Calculated properties

gas-phase dissociation 1-C4F8⁺ → CF3CF2CFCF⁺ (rearranged) + F, parent molecule: octafluoro-1-butene
functional: ωB97M-V//ωB97X-D3(BJ)
remark: not checked against measurements
D(0 K): 2.67 eV

gas-phase dissociation MoMeF2⁺ → MoF2 + CH3⁺
functional: ωB97M-V//ωB97X-D3(BJ)
remark: not checked against measurements
D(0 K): 3.89 eV

gas-phase dissociation Mo(NtBu)H2⁺ → MoH2 + NtBu⁺ (rearranged)
functional: ωB97M-V//ωB97X-D3(BJ)
remark: not checked against measurements; unsure, as CCSD(T) disagrees
D(0 K): 3.55 eV

the gas-phase dissociation ZnMe(NEt2)⁻ → Zn(NEt2) + CH3⁻
functional: ωB97M-V//ωB97X-D3(BJ)
remark: not checked against measurements; the ion is at best metastable
D(0 K): 2.80 eV